{"compound": "CaZn2Sb2", "space_group": "No. 164", "method": "r2SCAN+rVV10", "total magnetic moment per atom [μ_B/atom]": 0.00}
{"compound": "ThZrSb", "space_group": "No. 129", "method": "r2SCAN+rVV10", "total magnetic moment per atom [μ_B/atom]": 0.00}
{"compound": "NiZnSb2", "space_group": "No. 164", "method": "DFT (r2SCAN)", "total magnetic moment per atom [μ_B/atom]": 0.00}
{"compound": "GdNi2Ir3", "space_group": "No. 191", "method": "DFT (r2SCAN)", "total magnetic moment per atom [μ_B/atom]": 1.14}
{"compound": "Zn2GeTe4", "space_group": "No. 121", "method": "r2SCAN+rVV10", "total magnetic moment per atom [μ_B/atom]": 0.00}
{"compound": "CrCl2·2H2O", "space_group": "C2/m", "method": "r2SCAN+rVV10", "total magnetic moment per atom [μ_B/atom]": 0.00}
{"compound": "Si2O3Br2", "space_group": "P321", "method": "rev-vdW-DF2", "total magnetic moment per atom [μ_B/atom]": 0.00}
{"compound": "LiOsO3", "space_group": "Im-3", "method": "DFT (r2SCAN)", "total magnetic moment per atom [μ_B/atom]": 0.00}
{"compound": "TiMnRuIr", "space_group": "No. 216", "method": "r2SCAN+rVV10", "total magnetic moment per atom [μ_B/atom]": 0.00}
{"compound": "MnV2O7", "space_group": "No. 12", "method": "r2SCAN+U", "total magnetic moment per atom [μ_B/atom]": 0.00}
{"compound": "Ti3Re4Si2", "space_group": "No. 174", "method": "DFT (r2SCAN)", "total magnetic moment per atom [μ_B/atom]": 0.04}
{"compound": "Cs2FeO3", "space_group": "No. 63", "method": "r2SCAN+U", "total magnetic moment per atom [μ_B/atom]": 0.00}